{"formula": "thermal ALD of NiAl on Al-terminated NiAl(100) from Ni(dmap)2, then Al(CH3)3, then H2", "case": "doses: 10 Pa for 2 s then 100 Pa for 10 s then 100 Pa for 10 s, with 5 s purges, dmap: 1-dimethylamino-2-propoxide", "xc": "a mean-field microkinetic model on rev-vdW-DF2 (worse than guessing on published processes)", "remark": "this model missed its lab check; growth from the precursor alone may be false; the precursor already loosens a ligand as it lands; the model has no sink for the precursor's carbon, so any that stays limits growth; saturation is unsure, as dense layers rebuild the surface; unlimited, CVD-like growth from an endless supply of gas, off the film's composition; not yet steady", "net areal density of Al atoms added per cycle at 300 °C [atoms/nm²]": 7.6, "net areal density of Ni atoms added per cycle at 300 °C [atoms/nm²]": 92000}
{"formula": "thermal ABC-type ALD of Ni2Al3 (A = Ni(CO)4, B = AlI3, C = H2) on Al-terminated Ni2Al3(10-11)", "case": "doses: 10 Pa for 2 s then 100 Pa for 10 s then 100 Pa for 10 s, with 5 s purges", "xc": "a mean-field microkinetic model on RPBE//rev-vdW-DF2 (worse than guessing on published processes)", "remark": "this model missed its lab check; growth from the precursor alone may be false; the model has no sink for the precursor's carbon, so any that stays limits growth; self-limited growth, off the film's composition; not yet steady", "net areal density of Al atoms added per cycle at 300 °C [atoms/nm²]": 0.00, "net areal density of Ni atoms added per cycle at 300 °C [atoms/nm²]": 0.21}
{"formula": "thermal ALD of CuAl2 on Al-terminated θ-CuAl2(001) from Cu(hfac)2, then Al(N(CH3)2)3, then H2", "case": "doses: 10 Pa for 2 s then 100 Pa for 10 s then 100 Pa for 10 s, with 5 s purges, hfac: hexafluoroacetylacetonate", "xc": "a mean-field microkinetic model on rev-vdW-DF2 (worse than guessing on published processes)", "remark": "this model missed its lab check; the precursor already loosens a ligand as it lands; the model has no sink for the precursor's carbon, so any that stays limits growth; saturation is unsure, as dense layers rebuild the surface; no growth of CuAl2, with solid C favoured; that may be false, as this functional puts deposition too far uphill; not yet steady", "net areal density of Al atoms added per cycle at 200 °C [atoms/nm²]": -0.011}
{"formula": "thermal ALD of CoAl on Al/Co-terminated CoAl(110) from CoCp2, then AlCl3, then H2", "case": "doses: 10 Pa for 2 s then 100 Pa for 10 s then 100 Pa for 10 s, with 5 s purges", "xc": "a mean-field microkinetic model on rev-vdW-DF2 (worse than guessing on published processes)", "remark": "this model missed its lab check; the model has no sink for the precursor's carbon, so any that stays limits growth; no growth of CoAl; that may be false, as this functional puts deposition too far uphill", "net areal density of Al atoms added per cycle at 300 °C [atoms/nm²]": 0.00, "net areal density of Co atoms added per cycle at 300 °C [atoms/nm²]": 0.015}